Simulation summary

Pd2MnSn (space group Fm-3m) by r2SCAN => energy of formation -0.5 eV per atom
Ta2NbN (space group P4/nmm), (001) slab by r2SCAN => surface energy 1.5 J/m²
PdPtTe3 (space group R-3m) by r²SCAN+rVV10 => shear modulus 34 GPa, Young's modulus 86 GPa
V3S4 (space group P6_3/m) by PBEsol => shear modulus 65 GPa, Young's modulus 160 GPa
Na2SrMnV2O8 (space group P2_1/c), interstitial B by r²SCAN+U (remark: with the framework broken) => binding energy of one added B atom -0.46 eV
Zr4Ni2N (space group Fd-3m) by PBEsol => shear modulus 70 GPa, Young's modulus 183 GPa
TiNb3S6 (space group P6_322) by r2SCAN => theoretical band gap 0.0 eV
GdFe2GeC (space group Cmcm), (010) surface by r2SCAN => work function 4.5 eV
Be2GeSiAs4 (space group I-4) by r2SCAN => elongation of the equilibrium shape 1.05, flatness of the equilibrium shape 1, share of the equilibrium shape on its main form of face 34 %, mean surface energy of the equilibrium shape 1.02 J/m², formation energy of a 5 nm particle -0.117 eV per atom, sphericity of the equilibrium shape 0.96
TaNiB (space group Cmcm) by r²SCAN+rVV10 => density 12.72 g/cm³, energy above competing phases 36 meV/atom, cohesive energy 7.17 eV/atom, states at Fermi level 0.33 per eV per atom
PrLuO3 (space group Pnma) by HSE06 (remark: without spin-orbit coupling) => least vertical distance from the electrons' band to the next, near its edge, in HSE06, up to 5 eV 0.00 eV
Zr5BN4 (space group I4/m) by r2SCAN => adsorption energy of H by r2SCAN -0.27 eV
Sr5Bi3 (space group P6_3/mcm) by r2SCAN => energy of formation -1.1 eV per atom
Ag3Au3In (space group P6_3/m), (10-10) slab by r2SCAN => surface energy 0.9 J/m²
Sc4RhIn3 (space group P4/mmm) by revTPSS => density 6.38 g/cm³, states at Fermi level 0.62 per eV per atom
Heusler CuAuZn2 (space group Fm-3m) by r2SCAN => net moment 0.0 μB per atom